{"formula": "Ge2 Nb1 Sb1", "sg": "No. 160", "xc": "GGA-PBEsol", "density [g/cm³]": 7.429, "mean distance to the nearest neighbour [Å]": 2.634, "lattice constant a [Å]": 3.658, "lattice constant c [Å]": 20.83, "mean distance from the Nb site to its 7 nearest neighbours [Å]": 2.763}
{"formula": "ordered SnS1.5Se0.5", "sg": "No. 8", "xc": "PBE+D3(BJ)", "hole mass (harmonic mean over directions) [m_e]": 0.905}
{"formula": "α-Zr", "xc": "GGA-PBEsol", "lowest optical phonon at the zone centre (negative if imaginary) [cm⁻¹]": 69.30}
{"formula": "Ba1 Nb2 O6 Sr1", "sg": "No. 123", "case": "under 10 GPa", "xc": "rev-vdW-DF2", "computed band gap [eV]": 0.0}
{"formula": "ordered TiSi0.5Ge0.5", "sg": "No. 12", "xc": "GGA-PBEsol", "lowest optical phonon at the zone centre (negative if imaginary) [cm⁻¹]": 41.32}
{"formula": "Mo2 Nb1 S8 W1", "sg": "No. 44", "case": "+3% isotropic strain within the (010) plane", "xc": "PBE+D3(BJ)", "lattice constant a [Å]": 3.285, "lattice constant b [Å]": 23.71, "lattice constant c [Å]": 5.696, "density [g/cm³]": 5.428, "mean distance to the nearest neighbour [Å]": 2.429, "shortest distance from Nb to its first shell of neighbours [Å]": 2.456}
{"formula": "Ge2 Nb1 Si2 Ti3", "sg": "No. 47", "xc": "PET-OMat-S (machine-learned potential)", "remark": "without LO-TO splitting", "highest zone-center phonon frequency [cm⁻¹]": 357}
{"formula": "Al1 As2 In2 Sb1", "sg": "No. 44", "case": "uniaxial [001] strain of -1%", "xc": "GGA-PBEsol", "volume [Å³ per atom]": 28}
{"formula": "ordered Si0.5Ge0.5F4", "sg": "No. 12", "xc": "PBE+D3(BJ)", "remark": "doubtful", "volume [Å³ per atom]": 12}
{"formula": "cubic SrTiO3", "sg": "Pm-3m", "experimental value": "band gap 3.2 eV (cubic perovskite)", "xc": "GW (G₀W₀@PBE)", "computed band gap [eV]": 3.2}
{"formula": "B2 HfRu", "sg": "Pm-3m", "case": "-3% biaxial strain in the (110) plane", "xc": "GGA-PBEsol", "density [g/cm³]": 14.55, "mean distance to the nearest neighbour [Å]": 2.696, "shortest distance from Ru to its first shell of neighbours [Å]": 2.696, "longest distance from Ru to its first shell of neighbours [Å]": 2.800, "strain normal to the (110) plane [%]": 2.559}
{"formula": "B1 Li1 S4 Si1", "sg": "No. 82", "xc": "DFT-LDA", "remark": "doubtful: it includes the strain energy of another functional's geometry", "formation energy [eV per atom]": -0.9}
{"formula": "ordered W0.6Mo0.4Si2", "sg": "No. 69", "xc": "CHGNet 0.3.0 (machine-learned potential)", "volume [Å³ per atom]": 14}
{"formula": "Se", "sg": "No. 51", "case": "+1.5% isotropic strain within the (001) plane", "xc": "r2SCAN+D3(BJ)", "density of states within about 0.2 eV of the Fermi level [states/eV per atom]": 0.465, "mean Fermi velocity [10⁵ m/s]": 10.19, "mean in-plane stress, positive in tension [GPa]": 2.112}
{"formula": "O6 Pb2 Sc1 Ta1", "sg": "No. 38", "xc": "GGA-PBEsol", "longest distance from Sc to its first shell of neighbours [Å]": 2.130}
{"formula": "GeSi3C4", "sg": "Cm", "case": "+1.5% shear strain between [001] and [010]", "xc": "AM05", "energy relative to the unstrained cell [meV/atom]": 1.388, "shear stress [GPa]": 2.754}